Simulation summary

## baddeleyite-type hafnium oxide, Sc replacing Hf paired with W replacing Hf, charge -1, spin 1, about C1 symmetry, nucleus: Hf with 7 O at 2.04 to 2.25 Å, 3.42 Å from the atom with the most spin
DD-PBE0 on HSE06 geometries results
remark: hardly checked against measurements for such a metal; the isotropic part lacks core polarization
¹⁷⁷Hf Fermi contact hyperfine interaction: 8.31 MHz
dipolar ¹⁷⁷Hf hyperfine coupling constant T (A∥ = a$_{iso}$ + 2T): 0.26 MHz